Calculated properties

Task: estimate the DFT-LDA result for orthorhombic Pca2_1 HfO2 with Al and Sc on 6.25% and 6.25% of the cation sites and compensating V_O on 3.12% of the O sites (zero stress, single Hf28Al2Sc2O62 SQS, single domain, axis 1 ∥ long axis, axis 3 ∥ P (fluorite reference)) (remark: not checked against measurements; the polar phase is strongly distorted; uncertain, as one strain is very soft; functionals disagree widely).
Answer: piezoelectric coefficient d33 0.5 pm/V